Simulation summary

[r2SCAN meta-GGA] AgS₂Y (No. 12): incompressibility = 55 GPa
[HSE06 hybrid DFT] TaTiW₆ (No. 123): incompressibility = 285 GPa
[SevenNet-0 (machine-learned potential)] BiPbRb (No. 186), using the RbSnBi cell parameters: incompressibility = 14 GPa
[PET-OMAD-S (machine-learned potential)] C₄Hf₂ScV (No. 10): incompressibility = 231 GPa
[r2SCAN meta-GGA] F₆RbU (No. 148) (remark: doubtful): incompressibility = 17 GPa
[MACE-MPA-0+D3(BJ) (machine-learned potential)] AsNOTh₂ (No. 1): incompressibility = 124 GPa
[PET-OMat-S (machine-learned potential)] CoCuPtSc (No. 47): incompressibility = 146 GPa
[r2SCAN meta-GGA] hcp Cu: incompressibility = 160 GPa; vs observed: Cu (fcc, Fm-3m): bulk modulus 137 GPa
[rev-vdW-DF2] AlAsSSi (No. 156): incompressibility = 34 GPa
[PET-OMat-S (machine-learned potential)] As₄Si₃ (No. 215): incompressibility = 55 GPa
[optB88-vdW] HgKRbTe (No. 216): incompressibility = 19 GPa
[r2SCAN meta-GGA] LaRuSi₂ (No. 63): incompressibility = 116 GPa
[DFT (PBEsol)] PbRh₂S₆ (No. 162): incompressibility = 90 GPa
[PET-OMat-S (machine-learned potential)] EuAg4Sn (F-43m): incompressibility = 62 GPa
[DFT (PBEsol)] Ba₆CuNi (No. 163): incompressibility = 13 GPa
[r2SCAN meta-GGA] Ag₂LiP₂Yb (No. 164): incompressibility = 76 GPa
[r2SCAN+rVV10] C4H5PO4S (P-1): incompressibility = 10 GPa
[PET-OMat-S (machine-learned potential)] Cu₅PPd (No. 123): incompressibility = 132 GPa
[DFT (PBEsol)] Al2TaC2 (Immm): incompressibility = 186 GPa
[PET-OMAD-S (machine-learned potential)] HfPd₄Sn₃ (No. 166): incompressibility = 102 GPa
[vdW-DF-C09] AsBa (No. 194): incompressibility = 40 GPa
[DFT (PBEsol)] Ag₃Cd (No. 221): incompressibility = 107 GPa
[MACE-MPA-0 (machine-learned potential)] SrPbSSe (R3m), on the lattice of SrCaSSe: incompressibility = 64 GPa
[DFT (PBEsol)] Ti5WFe4 (P4/mmm), at 4 GPa: incompressibility = 223 GPa